DFT results

[GW (G0W0@r2SCAN)] γ-tellurium dioxide: computed bandgap = 4.81 eV [experimental value: TeO2 (α, P41212): optical gap 3.75 eV]
[r2SCAN+rVV10] CuBa2O2I in P2_1/m: effective hole mass parallel to b = 6.9 m_0, hole eff. mass (7° from ab-plane normal) = 35 m_0
[r2SCAN+rVV10] Cs2AtBr7 in I4/mmm: minimum Br–Br interatomic distance = 2.56 angstrom, At–Br nearest-neighbor distance = 2.75 angstrom, Cs–Br nearest-neighbor distance = 4.19 angstrom
[r2SCAN meta-GGA] Ga2Zn4Ba in Cmmm: plasma frequency ωp = 5.68 eV, square root of the mean-square Fermi velocity = 8.89 ×10⁵ m/s, ρ·λ = 14.1 ×10⁻¹⁶ Ω m², minimum unscreened plasma frequency = 5.07 eV, largest intraband plasma frequency = 5.97 eV, electrical resistivity times electron mean free path (ρ·λ) for transport along the best axis = 12.9 ×10⁻¹⁶ Ω m²